Relaxed structures from a DFT study of interstitial C at the Si core of the 90° Shockley partial in SiC (F-43m)

They can include metastable forms and reference structures, such as a clean host or a free molecule. Learned potentials proposed many of the starting structures, and made any amorphous part.

The defect in the dipole's cell (C289Si288, charge -1, net moment 1 μB), relaxed in r2SCAN:
577
Lattice="15.0888 -15.1411 0.0158 16.9147 15.1411 -0.0209 0 0 12.3218" pbc="T T T"
C 12.054 -10.419 0.012
Si 13.836 -9.78 0.01
C 8.445 -7.882 0.022
C 13.825 -7.886 0.01
Si 15.608 -7.255 0.007
Si 10.244 -7.24 0.012
C 15.647 -5.365 0.007
C 20.928 -5.379 0.007
C 10.276 -5.335 0.008
Si 22.701 -4.788 0.023
Si 6.634 -4.657 0.031
Si 12.09 -4.717 0.009
Si 17.433 -4.733 0.004
C 22.755 -2.902 0.024
C 27.847 -2.922 0.007
C 6.6 -2.757 0.039
C 12.197 -2.827 0.008
C 17.541 -2.844 0.001
Si 2.89 -2.191 0.006
Si 14.028 -2.202 0.005
C 2.607 -0.306 0.006
C 14.282 -0.318 0.004
Si 10.791 0.379 0.012
C 16.269 2.208 -0.003
C 27.266 2.155 0.005
Si 18.072 2.842 -0.006
Si 29.043 2.827 -0.007
Si 12.768 2.853 -0.005
C 12.843 4.732 0.003
C 18.151 4.734 0.001
C 23.548 4.683 0.03
Si 25.352 5.334 0.007
Si 14.612 5.359 0.001
Si 19.949 5.359 0.005
C 9.339 7.231 -0.001
C 14.63 7.242 0.005
C 19.972 7.259 0.004
Si 11.102 7.842 0.02
Si 16.397 7.882 0
Si 21.765 7.902 0.009
C 11.083 9.708 0.047
C 16.365 9.77 -0.004
C 21.751 9.806 0
Si 12.829 10.349 0.005
Si 18.134 10.41 -0.007
C 18.038 12.298 -0.018
Si 23.543 2.758 0.065
Si 24.525 -2.326 0.17
C 9.076 -0.26 0.234
C 25.057 -0.502 0.606
C 26.591 -0.497 1.315
C 13.05 -12.939 1.545
Si 14.812 -12.298 1.546
C 14.736 -10.408 1.548
C 20.025 -10.359 1.533
Si 16.504 -9.772 1.546
C 16.491 -7.884 1.546
C 21.775 -7.882 1.539
Si 23.546 -7.299 1.55
Si 18.26 -7.248 1.545
C 18.293 -5.367 1.544
Si 20.067 -4.752 1.545
Si 14.773 -4.732 1.548
C 20.152 -2.868 1.539
C 9.442 -2.813 1.537
C 14.883 -2.841 1.548
Si 11.311 -2.174 1.541
Si 16.696 -2.206 1.538
C 22.173 -0.382 1.488
C 5.295 -0.254 1.547
C 11.649 -0.295 1.547
C 16.936 -0.32 1.522
Si 3.474 0.341 1.534
Si 13.437 0.32 1.54
Si 18.758 0.311 1.496
Si 30.175 0.308 1.507
C 3.253 2.231 1.526
C 13.619 2.209 1.536
C 18.956 2.199 1.527
C 8.411 2.328 1.537
Si 15.404 2.841 1.535
Si 20.791 2.806 1.533
Si 4.976 2.91 1.511
Si 10.175 2.891 1.534
C 15.485 4.73 1.541
C 20.844 4.71 1.543
C 26.243 4.664 1.541
C 10.21 4.76 1.539
Si 6.694 5.399 1.51
Si 11.976 5.359 1.544
Si 17.268 5.365 1.54
C 17.289 7.257 1.541
Si 13.744 7.863 1.547
Si 19.073 7.893 1.54
C 13.714 9.742 1.548
C 19.047 9.788 1.536
Si 15.465 10.391 1.536
Si 20.832 10.44 1.535
C 15.374 12.277 1.522
Si 17.115 12.928 1.519
C 16.887 14.819 1.51
Si 11.132 -9.807 1.554
C 11.133 -7.894 1.554
Si 12.93 -7.257 1.552
Si 7.547 -7.23 1.566
C 12.97 -5.358 1.553
C 23.544 -5.449 1.559
C 7.559 -5.309 1.563
Si 25.293 -4.843 1.625
Si 9.379 -4.689 1.554
C 3.837 -2.809 1.555
Si 21.926 -2.272 1.553
Si 26.968 -2.333 1.554
Si 5.637 -2.13 1.557
Si 26.268 2.727 1.552
Si 22.653 5.332 1.569
C 11.985 7.229 1.556
C 22.668 7.252 1.553
C 25.265 -2.999 1.714
Si 8.374 0.474 1.724
C 24.382 2.106 1.656
Si 23.921 0.232 1.868
C 29.277 -0.34 3.006
Si 21.34 0.269 3.017
Si 27.402 0.262 2.961
C 15.711 -12.928 3.084
Si 17.462 -12.287 3.084
C 12.05 -10.428 3.09
C 17.392 -10.401 3.084
Si 13.833 -9.785 3.087
Si 19.146 -9.757 3.08
C 8.445 -7.891 3.103
C 13.824 -7.891 3.089
C 19.129 -7.884 3.083
Si 15.607 -7.257 3.085
Si 20.894 -7.272 3.08
Si 10.244 -7.246 3.1
C 15.649 -5.368 3.085
C 20.904 -5.414 3.084
C 10.273 -5.338 3.104
Si 22.671 -4.847 3.091
Si 12.085 -4.713 3.097
Si 17.432 -4.733 3.083
Si 6.662 -4.633 3.099
C 22.678 -3.02 3.088
C 27.85 -2.907 3.101
C 12.176 -2.814 3.102
C 17.538 -2.847 3.078
C 6.656 -2.665 3.105
Si 2.877 -2.195 3.081
Si 14.022 -2.199 3.089
Si 19.327 -2.222 3.076
Si 8.627 -2.135 3.083
C 2.623 -0.306 3.069
C 14.274 -0.313 3.088
C 19.547 -0.334 3.053
Si 0.825 0.321 3.062
Si 10.884 0.343 3.122
Si 16.089 0.32 3.072
Si 6.078 0.498 3.116
C 11.01 2.231 3.08
C 16.275 2.209 3.072
C 21.656 2.157 3.095
C 27.241 2.16 3.064
C 5.82 2.353 3.063
Si 12.781 2.847 3.081
Si 18.079 2.839 3.07
Si 29.031 2.815 3.059
Si 7.556 2.984 3.056
C 12.842 4.729 3.085
C 18.155 4.734 3.077
C 23.544 4.68 3.13
C 7.57 4.827 3.062
Si 25.352 5.326 3.09
Si 9.34 5.392 3.074
Si 14.613 5.358 3.082
Si 19.954 5.359 3.082
C 9.339 7.249 3.081
C 14.628 7.241 3.085
C 19.977 7.265 3.081
Si 11.107 7.841 3.101
Si 16.396 7.88 3.081
Si 21.774 7.909 3.087
C 11.093 9.695 3.128
C 16.363 9.768 3.076
C 21.767 9.831 3.079
Si 12.829 10.353 3.093
Si 18.129 10.407 3.072
C 18.031 12.296 3.062
Si 14.468 12.913 3.053
C 9.166 -0.308 3.183
Si 23.531 2.757 3.185
Si 24.359 -2.35 3.266
C 23.846 -0.515 3.73
C 22.306 -0.502 4.403
Si 8.135 0.516 4.412
C 26.734 -0.383 4.547
C 13.034 -12.943 4.62
Si 14.805 -12.303 4.622
C 14.732 -10.412 4.627
C 20.024 -10.36 4.628
Si 11.151 -9.789 4.635
Si 16.5 -9.774 4.623
C 11.146 -7.889 4.636
C 16.488 -7.887 4.625
C 21.773 -7.868 4.626
Si 12.938 -7.255 4.63
Si 18.256 -7.251 4.621
Si 23.546 -7.284 4.637
Si 7.547 -7.233 4.642
C 12.98 -5.36 4.629
C 18.288 -5.372 4.623
C 23.546 -5.429 4.644
C 7.555 -5.305 4.643
Si 20.061 -4.763 4.622
Si 9.378 -4.68 4.649
Si 14.779 -4.732 4.626
C 20.138 -2.89 4.619
C 3.813 -2.827 4.623
C 14.892 -2.843 4.622
Si 21.909 -2.328 4.61
Si 26.962 -2.275 4.631
Si 16.7 -2.204 4.618
Si 5.587 -2.14 4.624
C 5.198 -0.272 4.628
C 16.934 -0.318 4.61
Si 3.437 0.336 4.616
Si 13.458 0.33 4.649
Si 18.738 0.316 4.597
Si 30.152 0.306 4.565
C 3.249 2.23 4.613
C 13.642 2.217 4.621
C 18.945 2.205 4.614
C 8.428 2.343 4.587
Si 15.422 2.844 4.616
Si 20.772 2.82 4.619
Si 26.338 2.805 4.638
Si 4.973 2.906 4.612
Si 10.191 2.906 4.612
C 15.493 4.733 4.621
C 20.838 4.72 4.627
C 26.279 4.707 4.625
C 10.213 4.771 4.613
Si 6.688 5.415 4.604
Si 11.982 5.368 4.627
Si 17.273 5.365 4.619
C 11.987 7.234 4.639
C 17.29 7.255 4.62
C 22.665 7.258 4.633
Si 13.748 7.864 4.627
Si 19.072 7.888 4.62
C 13.718 9.739 4.627
C 19.04 9.781 4.614
Si 15.465 10.394 4.615
Si 20.821 10.426 4.615
C 15.372 12.284 4.6
Si 17.114 12.93 4.598
C 16.884 14.822 4.573
Si 25.303 -4.829 4.683
C 25.28 -2.977 4.739
C 9.42 -2.762 4.672
Si 11.316 -2.16 4.663
C 11.645 -0.278 4.697
C 24.555 2.14 4.741
Si 22.647 5.342 4.65
Si 24.989 0.257 4.953
Si 21.513 0.261 6.047
Si 8.325 -2.149 6.133
C 7.783 -0.293 6.05
C 19.635 -0.336 6.098
C 29.36 -0.342 6.122
Si 0.81 0.32 6.148
Si 27.568 0.261 6.08
C 21.688 2.159 6.137
C 5.862 2.266 6.144
Si 7.575 2.951 6.122
C 7.569 4.806 6.138
C 18.033 12.298 6.144
Si 14.474 12.905 6.142
C 15.701 -12.928 6.163
Si 17.45 -12.285 6.161
C 12.055 -10.422 6.175
C 17.388 -10.395 6.163
Si 13.836 -9.783 6.171
Si 19.139 -9.735 6.156
C 8.445 -7.884 6.184
C 13.827 -7.889 6.17
C 19.133 -7.861 6.161
Si 15.609 -7.256 6.167
Si 10.247 -7.249 6.176
Si 20.902 -7.244 6.163
C 15.65 -5.365 6.167
C 20.927 -5.373 6.167
C 10.283 -5.343 6.172
Si 22.701 -4.785 6.183
Si 6.605 -4.693 6.179
Si 12.099 -4.723 6.17
Si 17.435 -4.732 6.163
C 22.755 -2.899 6.184
C 27.848 -2.919 6.168
C 6.524 -2.804 6.174
C 12.212 -2.834 6.169
C 17.544 -2.843 6.159
Si 2.879 -2.194 6.167
Si 14.045 -2.201 6.165
Si 19.339 -2.219 6.151
C 2.613 -0.307 6.162
C 14.32 -0.318 6.163
Si 16.104 0.321 6.151
Si 6.02 0.366 6.168
C 16.282 2.211 6.158
C 27.266 2.154 6.166
C 11.078 2.349 6.156
Si 18.079 2.844 6.155
Si 23.542 2.757 6.226
Si 29.043 2.825 6.154
Si 12.828 2.896 6.16
C 18.154 4.734 6.161
C 23.548 4.682 6.191
C 12.868 4.764 6.166
Si 25.352 5.331 6.169
Si 9.339 5.39 6.152
Si 14.629 5.376 6.163
Si 19.95 5.357 6.166
C 9.339 7.245 6.159
C 14.638 7.254 6.167
C 19.968 7.254 6.164
Si 11.104 7.85 6.181
Si 16.402 7.888 6.161
Si 21.758 7.89 6.17
C 11.084 9.714 6.208
C 16.366 9.774 6.157
C 21.733 9.79 6.161
Si 12.83 10.353 6.166
Si 18.132 10.41 6.154
Si 24.525 -2.325 6.331
Si 10.931 0.496 6.273
C 25.057 -0.501 6.767
Si 8.832 0.51 7.318
C 26.591 -0.496 7.476
C 9.42 -2.74 7.636
C 22.172 -0.38 7.65
C 8.448 2.326 7.63
C 13.05 -12.94 7.706
Si 14.811 -12.298 7.707
C 14.736 -10.409 7.709
C 20.017 -10.348 7.683
Si 11.133 -9.808 7.717
Si 16.504 -9.771 7.706
C 11.135 -7.895 7.717
C 16.491 -7.884 7.706
C 21.77 -7.868 7.699
Si 12.934 -7.26 7.712
Si 23.544 -7.291 7.712
Si 7.548 -7.227 7.726
Si 18.26 -7.246 7.704
C 12.977 -5.363 7.712
C 18.294 -5.365 7.705
C 23.544 -5.443 7.72
C 7.556 -5.297 7.716
Si 9.377 -4.664 7.686
Si 14.778 -4.733 7.708
Si 20.068 -4.749 7.708
C 20.152 -2.865 7.701
C 3.824 -2.814 7.717
C 14.894 -2.842 7.707
Si 21.926 -2.271 7.714
Si 26.968 -2.332 7.715
Si 11.347 -2.157 7.688
Si 16.704 -2.204 7.699
Si 5.607 -2.138 7.731
C 5.269 -0.255 7.731
C 11.771 -0.301 7.729
C 16.951 -0.318 7.684
Si 3.451 0.344 7.702
Si 13.513 0.324 7.711
Si 18.766 0.312 7.658
Si 30.175 0.308 7.667
C 3.242 2.234 7.681
C 13.652 2.218 7.7
C 18.961 2.201 7.689
Si 26.268 2.727 7.714
Si 15.426 2.848 7.701
Si 20.794 2.807 7.695
Si 4.957 2.925 7.663
Si 10.2 2.947 7.686
C 15.496 4.736 7.703
C 20.846 4.711 7.705
C 26.243 4.665 7.703
C 10.218 4.797 7.7
Si 22.654 5.332 7.73
Si 6.684 5.419 7.67
Si 11.988 5.378 7.705
Si 17.275 5.369 7.702
C 11.99 7.242 7.717
C 17.292 7.259 7.702
C 22.669 7.254 7.714
Si 13.749 7.871 7.708
Si 19.073 7.893 7.703
C 13.717 9.748 7.71
C 19.043 9.787 7.698
Si 15.467 10.394 7.698
Si 20.825 10.434 7.7
C 15.375 12.279 7.684
Si 17.116 12.93 7.683
C 16.888 14.821 7.669
Si 25.294 -4.84 7.786
C 24.382 2.107 7.818
C 25.266 -2.996 7.876
Si 23.921 0.232 8.029
C 9.142 -0.274 9.001
Si 27.402 0.262 9.123
C 15.707 -12.927 9.245
Si 17.456 -12.283 9.246
C 17.39 -10.398 9.245
Si 13.834 -9.785 9.249
Si 19.144 -9.752 9.24
C 19.129 -7.88 9.244
Si 15.609 -7.257 9.248
Si 20.894 -7.27 9.245
C 15.65 -5.367 9.248
C 20.904 -5.413 9.248
C 10.268 -5.31 9.244
Si 12.09 -4.711 9.249
Si 17.433 -4.733 9.245
C 12.189 -2.818 9.247
C 17.539 -2.846 9.242
Si 14.036 -2.196 9.246
Si 19.328 -2.221 9.239
Si 8.616 -2.091 9.216
C 2.612 -0.302 9.236
C 19.549 -0.333 9.219
C 29.277 -0.339 9.168
Si 0.818 0.322 9.226
Si 10.895 0.343 9.233
Si 16.112 0.321 9.241
Si 21.342 0.27 9.181
C 11.018 2.236 9.215
C 16.284 2.211 9.24
C 27.242 2.161 9.226
C 5.786 2.395 9.208
Si 12.787 2.85 9.235
Si 18.084 2.842 9.235
Si 29.032 2.816 9.221
Si 7.552 2.975 9.164
C 12.846 4.733 9.243
C 18.158 4.736 9.24
C 7.567 4.824 9.198
Si 9.337 5.398 9.235
Si 14.616 5.36 9.242
Si 19.956 5.361 9.245
C 14.63 7.243 9.246
C 9.338 7.253 9.244
C 19.979 7.267 9.242
Si 16.398 7.882 9.242
Si 21.776 7.913 9.25
C 16.364 9.77 9.238
C 21.769 9.835 9.24
Si 18.131 10.409 9.237
C 18.034 12.297 9.227
Si 14.468 12.914 9.216
C 12.051 -10.427 9.253
C 8.445 -7.882 9.264
C 13.826 -7.891 9.251
Si 10.241 -7.232 9.253
Si 22.671 -4.846 9.254
Si 6.662 -4.623 9.262
C 22.678 -3.019 9.251
C 27.851 -2.906 9.263
C 6.66 -2.658 9.252
Si 2.881 -2.192 9.255
C 14.318 -0.313 9.259
Si 5.967 0.538 9.281
C 21.657 2.158 9.258
Si 23.532 2.76 9.347
C 23.546 4.683 9.292
Si 25.353 5.331 9.251
Si 11.107 7.843 9.264
C 11.093 9.697 9.291
Si 12.829 10.355 9.256
Si 24.359 -2.349 9.428
C 23.846 -0.515 9.892
Si 8.051 0.57 10.18
C 22.307 -0.502 10.565
C 26.734 -0.383 10.708
Si 30.151 0.306 10.728
C 8.414 2.344 10.675
Si 10.168 2.887 10.745
C 16.881 14.822 10.737
C 13.035 -12.942 10.782
Si 14.805 -12.303 10.786
C 14.733 -10.412 10.79
C 20.021 -10.347 10.789
Si 11.15 -9.783 10.794
Si 16.502 -9.774 10.787
C 11.143 -7.878 10.791
C 16.488 -7.887 10.788
C 21.777 -7.879 10.787
Si 12.937 -7.25 10.79
Si 18.257 -7.252 10.785
Si 23.547 -7.288 10.801
Si 7.548 -7.219 10.805
C 12.976 -5.356 10.789
C 18.288 -5.373 10.786
C 23.546 -5.431 10.807
C 7.56 -5.288 10.803
Si 20.061 -4.765 10.786
Si 25.302 -4.831 10.845
Si 9.379 -4.653 10.798
Si 14.776 -4.731 10.788
C 20.138 -2.891 10.783
C 3.841 -2.813 10.79
C 14.889 -2.842 10.787
C 9.45 -2.741 10.784
Si 21.909 -2.328 10.773
Si 26.962 -2.276 10.793
Si 11.321 -2.167 10.797
Si 16.698 -2.204 10.783
Si 5.641 -2.104 10.806
C 11.638 -0.29 10.802
C 16.938 -0.318 10.783
C 5.176 -0.246 10.789
Si 3.424 0.343 10.787
Si 13.447 0.326 10.789
Si 18.74 0.316 10.765
C 3.241 2.237 10.774
C 13.625 2.212 10.78
C 18.946 2.206 10.779
Si 15.41 2.842 10.779
Si 20.773 2.822 10.783
Si 26.338 2.807 10.799
Si 4.961 2.927 10.773
C 15.488 4.731 10.782
C 20.839 4.723 10.789
C 26.279 4.71 10.785
C 10.211 4.759 10.768
Si 22.648 5.347 10.812
Si 6.696 5.398 10.762
Si 11.975 5.359 10.785
Si 17.271 5.365 10.781
C 11.986 7.228 10.799
C 17.291 7.256 10.782
C 22.668 7.264 10.794
Si 13.746 7.861 10.788
Si 19.075 7.892 10.783
C 13.718 9.737 10.789
C 19.048 9.787 10.776
Si 15.465 10.393 10.777
Si 20.834 10.439 10.781
C 15.372 12.283 10.762
Si 17.114 12.93 10.761
C 25.28 -2.978 10.901
C 24.556 2.141 10.903
Si 24.989 0.258 11.114
C 7.766 -0.234 11.745
Si 21.513 0.26 12.209
Si 27.567 0.261 12.242
C 15.704 -12.928 12.327
Si 17.454 -12.284 12.328
C 17.391 -10.395 12.328
Si 19.144 -9.738 12.325
C 19.135 -7.864 12.326
Si 20.905 -7.254 12.325
Si 19.338 -2.22 12.314
Si 8.496 -2.046 12.304
C 19.635 -0.337 12.263
C 29.359 -0.343 12.284
Si 0.809 0.32 12.313
Si 16.082 0.319 12.315
Si 6.079 0.401 12.281
C 21.688 2.158 12.299
C 5.845 2.287 12.296
C 10.994 2.257 12.305
Si 7.579 2.898 12.27
C 7.579 4.772 12.297
Si 9.34 5.37 12.311
Si 14.473 12.904 12.303
